α-cristobalite SiO2(101) with 4.9 single silanols per nm², C atom (in C3H7ClSi; bonded to 2 H, C and Si) of the adsorbed product of the step O-Si(nPr)Cl2* + H → O-Si(nPr)Cl* + HCl (earlier: Si(nPr)Cl3 binds at O-H and loses Cl as HCl), coverage 0.61 per nm² | PBEsol ΔSCF on r2SCAN+rVV10 geometries (remark: its lab check passed, but had no case like this; the product may have lower forms) | C 1s binding energy (referenced to the vacuum level of the adsorbate-free surface, calibrated to one measured line) 290.03 eV